Simulation summary

[PET-OMat-S (machine-learned potential)] TaPt2 (Immm): bulk modulus B = 246 GPa
[SevenNet-l3i5 (machine-learned potential)] AgFPbTe (P4/nmm, #129): bulk modulus B = 42 GPa
[GFN1-xTB (tight binding)] Cu6Ni (R-3, #148): bulk modulus B = 75 GPa
[PET-MAD-S 1.6 (machine-learned potential)] BaZrS3 (I4/mcm): bulk modulus B = 76 GPa
[SevenNet-0 (machine-learned potential)] Sr3ScPt4 (P4/mmm): bulk modulus B = 58 GPa
[r2SCAN+D3(BJ)] In6SSe5 (P3m1, #156): bulk modulus B = 27 GPa
[MACE-MPA-0 (machine-learned potential)] GeMn6Zn (P-6m2, #187): bulk modulus B = 98 GPa
[SevenNet-0 (machine-learned potential)] Co2PdSi4Ti (Pm, #6): bulk modulus B = 161 GPa
[r2SCAN meta-GGA] Nb3Ru4Al (R-3m): bulk modulus B = 247 GPa
[rVV10] NbTaTe (P4mm, #99): bulk modulus B = 67 GPa
[DFT-LDA] Al3S4 (Fd-3m, #227): bulk modulus B = 93 GPa
[DFT (PBEsol)] Pd2RuV (P4/mmm, #123), on the lattice of VRuCo2: bulk modulus B = 573 GPa